Calculated properties

When HfTiRh6 (space group P4/mmm, tetragonal) (+2.4% biaxial strain in the (001) plane) is calculated with r2SCAN, the ε⊥ (normal to the (001) plane) is -2.382 %.